Computed values

When the gas-phase dissociation Mo(C2Me2)(CO)5 → Mo(C2Me2)(CO)4 + CO (C2Me2: 2-butyne) is calculated with ωB97M-V//ωB97X-D3(BJ) (remark: not checked against measurements), the bond cleavage energy at 0 K is 0.84 eV.
We ran ωB97M-V//ωB97X-D3(BJ) on the gas-phase dissociation RuH(iPr-amd)(CO)2 → RuH(iPr-amd)(CO) + CO (iPr-amd: N,N'-diisopropylacetamidinato) (remark: not checked against measurements; far from the other functionals) and found that its bond cleavage energy at 0 K is 2.08 eV.
We ran B2GP-PLYP-D3(BJ)//ωB97X-D3(BJ) on the gas-phase dissociation Te(NH2)(OtBu) → Te(OtBu) + NH2 (remark: not checked against measurements) and found that its bond cleavage energy at 0 K is 2.35 eV.
We ran PBE0-D3(BJ)//ωB97X-D3(BJ) on the gas-phase dissociation MoCl5(OSiMe3) → MoCl5 + OSiMe3 (remark: not checked against measurements) and found that its bond cleavage energy at 0 K is 2.50 eV.
We ran B2GP-PLYP-D3(BJ)//ωB97X-D3(BJ) on the gas-phase dissociation SbCl2(NiPr2) → SbCl(NiPr2) + Cl (remark: not checked against measurements) and found that its bond cleavage energy at 0 K is 3.50 eV.
When the gas-phase dissociation Co(C2Me2)(CO)2(NO) → Co(C2Me2)(CO)2 + NO (C2Me2: 2-butyne) is calculated with ωB97M-V//ωB97X-D3(BJ) (remark: not checked against measurements; spin-contaminated), the bond cleavage energy at 0 K is 0.83 eV.
When the gas-phase dissociation Sc(OH)(OiPr)2 → Sc(OH)(OiPr) + OiPr is calculated with B2GP-PLYP-D3(BJ)//ωB97X-D3(BJ) (remark: not checked against measurements), the bond cleavage energy at 0 K is 5.06 eV.
When the gas-phase dissociation LaCl2(NHtBu) → LaCl(NHtBu) + Cl is calculated with B2GP-PLYP-D3(BJ)//ωB97X-D3(BJ) (remark: not checked against measurements), the bond cleavage energy at 0 K is 5.33 eV.
When the splitting of a free TiF4(OH2) molecule into neutral TiF3(OH2) and F fragments is calculated with CCSD(T)//ωB97X-D3(BJ) (remark: not checked against measurements; some of this molecule's thresholds have a large triples correction), the bond cleavage energy at 0 K is 5.52 eV.
We ran CCSD(T)//ωB97X-D3(BJ) on the gas-phase dissociation Y(SMe)3 → Y(SMe)2 + SMe (remark: not checked against measurements) and found that its bond cleavage energy at 0 K is 3.88 eV.
We ran B2GP-PLYP-D3(BJ)//ωB97X-D3(BJ) on the gas-phase dissociation ScCp2H → ScCpH + Cp (remark: not checked against measurements) and found that its bond cleavage energy at 0 K is 4.68 eV.
When the gas-phase dissociation Hf(SiCl3)(NMe2)3 → Hf(NMe2)3 + SiCl3 is calculated with r²SCAN-D4//ωB97X-D3(BJ) (remark: not checked against measurements), the bond cleavage energy at 0 K is 3.34 eV.
We ran B2GP-PLYP-D3(BJ)//ωB97X-D3(BJ) on the gas-phase dissociation Y(iPr)Cl2 → Y(iPr)Cl + Cl (remark: not checked against measurements) and found that its bond cleavage energy at 0 K is 5.38 eV.
When the gas-phase dissociation Si(OMe)3(dmp) → Si(OMe)2(dmp) + OCH3 (dmp: 3-dimethylaminopropyl) is calculated with B2GP-PLYP-D3(BJ)//ωB97X-D3(BJ) (remark: not checked against measurements), the bond cleavage energy at 0 K is 5.10 eV.
When the gas-phase dissociation Co(CO)2(NO)(SMe2) → Co(CO)(NO)(SMe2) + CO is calculated with ωB97M-V//ωB97X-D3(BJ) (remark: not checked against measurements; spin-contaminated), the bond cleavage energy at 0 K is 1.10 eV.
We ran B2GP-PLYP-D3(BJ)//ωB97X-D3(BJ) on the gas-phase dissociation NbCl5(py) → NbCl5 + pyridine (py: pyridine) (remark: not checked against measurements) and found that its bond cleavage energy at 0 K is 1.26 eV.
When the splitting of a free TeH(NiPr2) molecule into neutral Te(NiPr2) and H fragments is calculated with CCSD(T)//ωB97X-D3(BJ) (remark: not checked against measurements), the bond cleavage energy at 0 K is 2.44 eV.
When the gas-phase dissociation Mn(EtCp)(OH) → Mn(EtCp) + OH is calculated with B2GP-PLYP-D3(BJ)//ωB97X-D3(BJ) (remark: not checked against measurements), the bond cleavage energy at 0 K is 4.17 eV.
When the gas-phase dissociation Cr(C2Me2)(CO)4 → Cr(CO)4 + MeC≡CMe (C2Me2: 2-butyne) is calculated with ωB97M-V//ωB97X-D3(BJ) (remark: not checked against measurements), the bond cleavage energy at 0 K is 1.93 eV.
We ran r²SCAN-D4//ωB97X-D3(BJ) on the gas-phase dissociation P(SiMe3)Cl2 → P(SiMe3)Cl + Cl (remark: not checked against measurements) and found that its bond cleavage energy at 0 K is 3.34 eV.
When the gas-phase dissociation VCl3(OtBu) → VCl2(OtBu) + Cl is calculated with ωB97M-V//ωB97X-D3(BJ) (remark: not checked against measurements), the bond cleavage energy at 0 K is 2.98 eV.
When the gas-phase dissociation Fe(CO)4(PMe3) → Fe(CO)4 + PMe3 is calculated with PBE0-D3(BJ)//ωB97X-D3(BJ) (remark: not checked against measurements; the double hybrid and the other functionals disagree; a ground state's spin is unsure), the bond cleavage energy at 0 K is 2.09 eV.
When the loss of CO from Mn(SiH3)(CO)5 to give Mn(SiH3)(CO)4 in the gas phase is calculated with r²SCAN-D4//ωB97X-D3(BJ) (remark: not checked against measurements), the bond cleavage energy at 0 K is 2.09 eV.
We ran r²SCAN-D4//ωB97X-D3(BJ) on the loss of OAc from Fe(OAc)3 to give Fe(OAc)2 in the gas phase (remark: not checked against measurements) and found that its bond cleavage energy at 0 K is 3.16 eV.
When the gas-phase dissociation Mo(CO)5(thf) → Mo(CO)5 + THF (thf: tetrahydrofuran) is calculated with ωB97M-V//ωB97X-D3(BJ) (remark: not checked against measurements), the bond cleavage energy at 0 K is 1.07 eV.
When the gas-phase dissociation Se(NHMe)(NEtMe) → Se(NHMe) + NEtMe is calculated with r²SCAN-D4//ωB97X-D3(BJ) (remark: not checked against measurements), the bond cleavage energy at 0 K is 1.59 eV.
When the gas-phase dissociation Ti(OMe)3(OSiMe3) → Ti(OMe)3 + OSiMe3 is calculated with r²SCAN-D4//ωB97X-D3(BJ) (remark: not checked against measurements), the bond cleavage energy at 0 K is 4.88 eV.
We ran PBE0-D3(BJ)//ωB97X-D3(BJ) on the gas-phase dissociation YCp2(SiH3) → YCp2 + SiH3 (remark: not checked against measurements) and found that its bond cleavage energy at 0 K is 2.78 eV.
When the loss of H2O from ZrCl4(OH2) to give ZrCl4 in the gas phase is calculated with CCSD(T)//ωB97X-D3(BJ) (remark: not checked against measurements), the bond cleavage energy at 0 K is 0.62 eV.
We ran B2GP-PLYP-D3(BJ)//ωB97X-D3(BJ) on the loss of C2H4 from Cr(C2H4)(CO)4 to give Cr(CO)4 in the gas phase (remark: not checked against measurements) and found that its bond cleavage energy at 0 K is 1.58 eV.
When gas-phase loss of pyridine from TiCl4(py) (py: pyridine) is calculated with B2GP-PLYP-D3(BJ)//ωB97X-D3(BJ) (remark: not checked against measurements), the bond cleavage energy at 0 K is 0.73 eV.
When the gas-phase dissociation Cu(nacnac)(OH2) → Cu(nacnac) + H2O (nacnac: N,N'-dimethyl-2,4-pentanediiminato) is calculated with PBE0-D3(BJ)//ωB97X-D3(BJ) (remark: not checked against measurements), the bond cleavage energy at 0 K is 0.30 eV.